DFT results

Formula; System; Functional; Remark; ε∞ (mean)
Zn/Mo co-doped tetragonal ZrO2 (P42/nmc) with 3.12% Zn and 3.12% Mo on the cation sites; cell and ions relaxed to zero stress, single Zr30ZnMoO64 SQS cell; HSE06 hybrid DFT; not checked against measurements; 4.75
O-deficient, Eu-doped monoclinic HfO2 (P21/c), 6.25% of cation sites holding Eu and 1.56% of O sites empty for charge neutrality; cell and ions relaxed to zero stress, single Hf30Eu2O63 SQS cell; HSE06 hybrid DFT; not checked against measurements; 4.21
ZrO2:Al,W (6.25 and 3.12 cat%, respectively) in the monoclinic P21/c phase; cell and ions relaxed to zero stress, single Zr29Al2WO64 SQS cell; r2SCAN+rVV10; not checked against measurements; 4.85
tetragonal (P42/nmc) phase of ZrO2 doped with Sc on 6.25% of cation sites, with 1.56% of the O sites vacant for charge compensation; lattice-matched to the polar phase's (001) plane under -3% biaxial strain, own minimum-energy orientation, cation disorder from a single Zr30Sc2O63 SQS; r2SCAN meta-GGA; not checked against measurements; 5.03
tetragonal (P42/nmc) Hf0.5Zr0.5O2 with Se on 3.12% of the anion sites; cell and ions relaxed to zero stress, single Hf16Zr16O62Se2 SQS cell; HSE06 hybrid DFT; "not checked against measurements; the tetragonal cell is distorted, and is tetragonal only on average"; 4.72
tetragonal (P42/nmc) ZrO2 with Ba on 3.12% of the cation sites and compensating vacancies on 1.56% of the O sites; clamped to the polar phase's (111) plane at 0% biaxial strain, in its own lowest orientation, one quasi-random Zr31BaO63 cell; DFT-LDA; not checked against measurements; 5.53
Sn-doped monoclinic ZrO2 (P21/c) with 6.25% of cation sites substituted; cell and ions relaxed to zero stress, single Zr30Sn2O64 SQS cell; DFT (PBEsol); not checked against measurements; 5.29
Al/Ta co-doped tetragonal ZrO2 (P42/nmc) with 6.25% Al and 6.25% Ta on the cation sites; lattice-matched to the polar phase's (001) plane under 0% biaxial strain, own minimum-energy orientation, cation disorder from a single Zr28Al2Ta2O64 SQS; DFT-LDA; "not checked against measurements; the tetragonal cell is distorted, and is tetragonal only on average"; 5.43
Ca/W co-doped tetragonal ZrO2 (P42/nmc) with 6.25% Ca and 6.25% W on the cation sites; cell and ions relaxed to zero stress, single Zr28Ca2W2O64 SQS cell; DFT-LDA; not checked against measurements; 5.58
tetragonal (P42/nmc) phase of HfO2 doped with Sr on 9.38% of cation sites, with 4.69% of the O sites vacant for charge compensation; cell and ions relaxed to zero stress, single Hf29Sr3O61 SQS cell; HSE06 hybrid DFT; "not checked against measurements; the tetragonal cell is distorted, and is tetragonal only on average"; 4.28
tetragonal (P42/nmc) phase of Hf0.5Zr0.5O2 doped with Ba on 9.38% of cation sites, with 4.69% of the O sites vacant for charge compensation; cell and ions relaxed to zero stress, single Zr15Hf14Ba3O61 SQS cell; r2SCAN+rVV10; "not checked against measurements; the tetragonal cell is distorted, and is tetragonal only on average"; 4.82
Al,Y-codoped m-Hf0.5Zr0.5O2 (P21/c), 6.25% Al and 6.25% Y per cation site, compensating V_O on 3.12% of O sites; cell and ions relaxed to zero stress, single Hf14Zr14Al2Y2O62 SQS cell; r2SCAN meta-GGA; not checked against measurements; 4.51